{"compound": "AlCo₃Si₅ (1 0 0)", "space_group": "C2/c", "system": "11.4 Å thick layer", "method": "r²SCAN", "density of states within about 0.2 eV of the Fermi level [states/eV per atom]": 0.451}
{"compound": "Pt₃TeS₂Se₃", "space_group": "P3m1", "system": "neutral Pt-on-Se antisite defect (Pt_Se) (site 2 of 3), relative to the pure elements, supercell of 36 atoms", "method": "r2SCAN+D3(BJ)", "defect formation energy [eV]": 1.2}
{"compound": "C15 HfFe2", "space_group": "Fd-3m", "system": "Ta substituting for Hf, 25% Ta", "method": "optB86b-vdW", "density of states within about 0.4 eV of the Fermi level [states/eV per atom]": 1.010, "spin polarisation near the Fermi level [%]": -18.19, "net spin moment of the cell [μB]": 12.15, "largest spin moment on one atom [μB]": 1.715}
{"compound": "Ni₂ZrSc", "space_group": "Fm3̄m", "system": "neutral Zr-on-Ni antisite defect (Zr_Ni), 32-atom simulation cell", "method": "WC", "density of states within about 0.4 eV of the Fermi level [states/eV per atom]": 1.004}
{"compound": "AlHg₂ZnSr₂", "space_group": "P6̄m2", "method": "r²SCAN", "density [g/cm³]": 6.781, "mean distance to the nearest neighbour [Å]": 2.958, "lattice constant a [Å]": 4.713, "lattice constant c [Å]": 8.516, "mean distance from Zn to its 3 nearest neighbours [Å]": 2.721, "mean distance from Hg to its 3 nearest neighbours [Å]": 2.721}
{"compound": "Nb₃Ti₂N₅ (0 1 0)", "space_group": "C2/m", "system": "8.6 Å thick layer", "method": "r²SCAN", "density of states within about 0.2 eV of the Fermi level [states/eV per atom]": 0.386}
{"compound": "CoHfGe₂", "space_group": "P4/nmm", "system": "W-on-Hf substitution (W_Hf), 1-in-8 replacement", "method": "r²SCAN", "lattice constant a [Å]": 3.754, "lattice constant c [Å]": 8.727, "mean distance from the doped site to its 12 nearest neighbours [Å]": 2.817, "change in volume per atom [%]": -1.548}
{"compound": "tetragonal germanium dioxide", "system": "Au-on-Ge substitution (Au_Ge), 1-in-8 replacement", "method": "r2SCAN+rVV10", "remark": "doubtful", "calculated widest gap near the Fermi level [eV]": 0.755, "lab value": "undoped GeO2 (rutile, P42/mnm): band gap = 4.68 eV"}
{"compound": "AuAgRb₂H₆ (1 0 0)", "space_group": "I4/mmm", "system": "8.7 Å thick layer", "method": "r²SCAN", "ionization energy [eV]": 4.8}
{"compound": "AuNb₂C", "space_group": "R3m", "method": "PET-OMat-S (machine-learned potential)", "lowest optical phonon at the zone centre (negative if imaginary) [cm⁻¹]": 83.74}
{"compound": "MoCsTeO₆ (112̄0)", "space_group": "P312", "system": "10.7 Å thick layer", "method": "r²SCAN", "mean distance to the nearest neighbour [Å]": 1.970, "distance between the film's outermost nuclei [Å]": 10.41, "shortest distance between two atoms [Å]": 1.702}
{"compound": "AlCu₂Ba", "system": "(101̄0)-oriented slab, film thickness ~7 Å, plane indexed on the ordered lattice, Au replacing the outermost Cu atoms", "method": "HSE12s", "calculated band gap [eV]": 0.0}
{"compound": "MgB4", "space_group": "Pnma", "system": "Pd substituting for Mg, 1 in 8", "method": "HSE", "calculated widest gap near the Fermi level [eV]": 0.633, "calculated gap between filled and empty levels [eV]": 0.000}
{"compound": "CuScRa₂O₄", "space_group": "P4/mmm", "system": "Ti-on-Sc substitution (Ti_Sc), 1-in-4 replacement", "method": "r²SCAN", "substitution energy [eV]": 1.9}
{"compound": "Sn₃Yb₅", "space_group": "I4/mcm", "system": "neutral Sn vacancy defect (Vac_Sn) (10-fold site), Sn-rich environment, 32 atoms per supercell", "method": "PET-OMat-S (machine-learned potential)", "remark": "doubtful: it relaxed to a cell whose proportions differ from the given one's by over 8%", "defect formation energy [eV]": 3.7}
{"compound": "MnRhCoGa", "space_group": "F-43m", "system": "(110) surface, 4.1 Å film", "method": "MACE-MPA-0 (machine-learned potential)", "surface energy [J/m2]": 1.7}
{"compound": "ordered In₀.₈₇₅Ga₀.₁₂₅Te₀.₃₇₅Se₀.₆₂₅", "space_group": "P3m1", "system": "As-on-Se substitution (As_Se) (site 2 of 5), 1-in-15 replacement", "method": "r2SCAN+rVV10", "remark": "doubtful: the moment doesn't fit the electron count, so bands are partly filled on this k-mesh", "net spin moment of the cell [μB]": 0.556, "largest spin moment on one atom [μB]": 0.114}
{"compound": "LiAuBr2", "space_group": "R-3m", "method": "PBEsol+D3", "remark": "doubtful: it relaxed to a cell whose proportions differ from the given one's by over 8%", "mean electron mass [m_e]": 0.36}
{"compound": "ordered Ba₀.₅Sr₁.₅Si₃", "space_group": "Amm2", "method": "GGA-PBEsol", "volume [Å³/atom]": 25}
{"compound": "Cu₂CaSi (101̄0)", "space_group": "R3̄m", "system": "4.7 Å thick layer", "method": "LDA", "work function [eV]": 3.3}
{"compound": "ScNb2B4", "space_group": "Immm", "system": "(010) surface, 8.4 Å film", "method": "HSE", "work function [eV]": 4.2}
{"compound": "Al₂AuTi", "space_group": "P4/mmm", "system": "neutral Ti vacancy defect (Vac_Ti), relative to the pure elements, supercell of 32 atoms", "method": "HSE", "remark": "doubtful: it includes the strain energy of another functional's geometry", "defect formation energy [eV]": 2.0}
{"compound": "MoNbGe₄", "space_group": "C2/m", "system": "Re-on-Mo substitution (Re_Mo), 1-in-6 replacement", "method": "GGA-PBEsol", "substitution energy [eV]": 0.6}
{"compound": "BiInRh (1 1 0)", "space_group": "F4̄3m", "system": "11.4 Å thick layer", "method": "SG4", "remark": "doubtful: it includes the strain energy of another functional's geometry", "surface energy [J/m2]": 0.9}